Simulation summary

According to DFT-HSE06, a defect pair of substitutional F on the O site and an O vacancy defect in wurtzite BeO (remark: F_O–v_O(-2) has rearranged away from the named sites; shallow levels aren't counted) has a min. stable charge state of -2 e. According to DFT-HSE06, a defect pair of substitutional Ta on the Hf site and substitutional Y on the Hf site in hafnium zirconium oxide (HfZrO4) (space group Pc, No. 7) (an ordered alloy) (remark: some electrons of Ta_Hf–Y_Hf(-5) may be the host's own; Ta_Hf–Y_Hf(-5) may not be converged; shallow levels aren't counted) has a min. stable charge state of -5 e. At the DFT-HSE06 level, Ga on Zn's site next to a vacancy of In in InGaZnO4 (space group P2/m) (an ordered alloy) (remark: Ga_Zn–v_In can rearrange into a lower defect; shallow levels aren't counted) shows a min. stable charge state of -2 e. At the DFT-HSE06 level, a defect pair of substitutional Be on the Ga site and an As vacancy defect in ZB GaAs (remark: the host may rearrange around Be_Ga–v_As(-2); shallow levels aren't counted) shows a min. stable charge state of -2 e.